Computed values

TiNb3C2N2 [R3m], O substituting for C (next to 3 Nb and 3 Ti), 1 in 8 by OFR2 → N(E) within ~0.4 eV of EF 0.349 states/eV per atom
O9ZnZr8 [#1], closely spaced impurity pair by DFT (PBEsol) → N(E) within ~0.4 eV of EF 0.270 states/eV per atom, defect–defect interaction energy (negative if attractive) -0.257 eV
GeSn2Te4 [#12] by optPBE-vdW → N(E) within ~0.4 eV of EF 0.468 states/eV per atom
Cu3Sr [#166], Ag_Cu (site 1 of 2), doped with 4.17% silver by r2SCAN meta-GGA → N(E) within ~0.4 eV of EF 0.368 states/eV per atom
Ba2O6SnY [#225] by r2SCAN-L → N(E) within ~0.4 eV of EF 0.782 states/eV per atom
ordered SnS1.25Te0.75 [#156], neutral V_Sn (site 1 of 4), 36-atom supercell by DFT-LDA → N(E) within ~0.4 eV of EF 0.324 states/eV per atom
La7In [Fm-3m], neutral In vacancy, 32-atom cell by DFT (PBEsol) → N(E) within ~0.4 eV of EF 1.328 states/eV per atom
Au3In3S3SeTe2 [#8] by HSE06 hybrid DFT (remark: doubtful: this method may have relaxed the cell to another structure than the given one) → N(E) within ~0.4 eV of EF 0.175 states/eV per atom, AuInSTe–AuInSSe mixing energy (R3m endmembers as reference) -0.980 meV atom⁻¹
Cu2NbSi4Zr [#99], neutral Si_Cu, 32-atom supercell by HISS → N(E) within ~0.4 eV of EF 0.195 states/eV per atom
HfIrRh2 [#123], neutral Rh_Hf, 32-atom supercell by SG4 → N(E) within ~0.4 eV of EF 0.859 states/eV per atom
CrIrO8Sc2 [#65] by rSCAN → N(E) within ~0.4 eV of EF 0.312 states/eV per atom, spin polarization near the Fermi level 59.07 %, maximum local spin moment 1.642 μB
Ca2Mg9Sr [#166], neutral Sr_Mg (site 2 of 3), 48-atom supercell by WC → N(E) within ~0.4 eV of EF 0.624 states/eV per atom
Pd3TiZn4 [#123] by r2SCAN meta-GGA → N(E) within ~0.4 eV of EF 0.480 states/eV per atom
A15 trivanadium silicide, Mo_Si, sublattice concentration 1/8 by rSCAN → N(E) within ~0.4 eV of EF 1.063 states/eV per atom
Sn4TaTi [#140], Mo_Ti, sublattice concentration 1/4 by MS0 → N(E) within ~0.4 eV of EF 0.588 states/eV per atom
ZrTi2N3 [P-3m1] by r2SCAN+SOC → N(E) within ~0.4 eV of EF 0.378 states/eV per atom
Sr5Bi3O [Fmmm] by DFT (PBEsol) (remark: doubtful: the cell's symmetry or starting geometry may have kept it from a lower structure) → N(E) within ~0.4 eV of EF 0.265 states/eV per atom
AlB2-type molybdenum diboride, Sc_Mo, sublattice concentration 1/8 by DFT (PBEsol) → N(E) within ~0.4 eV of EF 0.422 states/eV per atom
CuGa4Pt3Y2 [#115], neutral Pt_Ga (site 3 of 3), 30-atom supercell by r2SCAN meta-GGA → N(E) within ~0.4 eV of EF 0.489 states/eV per atom
Mg5Y3 [#65], neutral V_Mg (site 1 of 3), 32-atom supercell by HSE06 hybrid DFT → N(E) within ~0.4 eV of EF 0.687 states/eV per atom
Sc3S4 [P-1] by rMS-RPBEl → N(E) within ~0.4 eV of EF 0.296 states/eV per atom
Co5Pt2Rh [#139] by r2SCAN meta-GGA → N(E) within ~0.4 eV of EF 0.832 states/eV per atom, spin polarization near the Fermi level -66.65 %, maximum local spin moment 2.168 μB
Cu6GeZn5 [#10], Ni_Cu (next to 4 Cu, 2 Ge and 6 Zn), sublattice concentration 1/12 by r2SCAN meta-GGA → N(E) within ~0.4 eV of EF 0.239 states/eV per atom
Ir2MgO6 [#136], neutral V_Mg, 36-atom supercell by r2SCAN+D3(BJ) → N(E) within ~0.4 eV of EF 0.486 states/eV per atom
Cr5N4Nb3 [#99], Fe_Cr (site 2 of 5), sublattice concentration 1/20 by BEEF-vdW (remark: doubtful) → N(E) within ~0.4 eV of EF 0.437 states/eV per atom, spin polarization near the Fermi level 2.23 %, total magnetization of the cell 7.889 μB, maximum local spin moment 2.441 μB
MoNiP [#62], Cr_Mo, sublattice concentration 1/8 by r2SCAN meta-GGA → N(E) within ~0.4 eV of EF 0.653 states/eV per atom, spin polarization near the Fermi level 5.18 %, total magnetization of the cell 4.098 μB, maximum local spin moment 3.076 μB
SrCuP [P-6m2], neutral P vacancy, 24-atom cell by HSE12s → N(E) within ~0.4 eV of EF 0.288 states/eV per atom
Au9Mg2Mn [#123] by r2SCAN+rVV10 (remark: doubtful) → N(E) within ~0.4 eV of EF 0.290 states/eV per atom
Ge4Hf4Ni [#12], W_Hf (14-fold site), sublattice concentration 1/12 by r2SCAN+rVV10+SOC → N(E) within ~0.4 eV of EF 0.399 states/eV per atom
BaCaZn2Ga2 [P-3m1], Tl substituting for Ga, 1 in 8 by vdW-DF-cx → N(E) within ~0.4 eV of EF 0.529 states/eV per atom
BaO5RhSr2 [#71], Bi_Rh, sublattice concentration 1/4 by HSE06 hybrid DFT → N(E) within ~0.4 eV of EF 0.074 states/eV per atom, spin polarization near the Fermi level -94.18 %, total magnetization of the cell 2 μB, maximum local spin moment 0.432 μB
Cr3Si-type Mo3Sn, Mn_Mo, sublattice concentration 1/24 by HSE06 hybrid DFT → N(E) within ~0.4 eV of EF 0.448 states/eV per atom, spin polarization near the Fermi level 1.11 %, maximum local spin moment 4.008 μB